First-principles data

InP (indium monophosphide), Mn substitutional on In, charge -1, 5 unpaired electrons, no free-carrier scattering, 1e20 defects/cm³ by PBEsol (partly with r2SCAN force constants) + T-matrix and Boltzmann transport (remark: the same calculation in r2SCAN missed its lab check on dopants that give free carriers; the defect's scattering is probably a little low; leaves out scattering by the defect's spin or reorientation; the change in the bonds probably reaches beyond the atoms calculated) -> LTC at room temperature with a 20 nm boundary MFP 3.70 W/(m·K), LTC at room temperature with a 100 nm boundary MFP 8.31 W/(m·K), LTC at room temperature with a 1000 nm boundary MFP 17.6 W/(m·K)
Mn_4 cluster on 1L-WS2, unreacted with the surface by rev-vdW-DF2 (remark: the same calculation in r2SCAN+rVV10 missed its lab check) -> energy of the heaped or upright form less the flat-lying form -0.61 eV